Computed values

1. TaCuAl₂ intermetallic [I4/mmm], under +2.25% shear between [100] and [001]: optB86b-vdW density of states within about 0.2 eV of the Fermi energy 1.100 states/eV per atom, average electron speed at the Fermi level 2.719 10⁵ m/s, ΔE vs. the undeformed cell 1.692 meV/atom, shear stress component 1.578 GPa
2. Ag3Cu3Sb2 [Pmm2]: PBE+SOC density of states within about 0.2 eV of the Fermi energy 0.259 states/eV per atom
3. PdCuNiSn intermetallic [Pmm2]: DFT-PBE density of states within about 0.2 eV of the Fermi energy 0.495 states/eV per atom
4. TaW₆Mo intermetallic [P2/m], (001) biaxial strain, ε = -2%: DFT-r2SCAN density of states within about 0.2 eV of the Fermi energy 0.376 states/eV per atom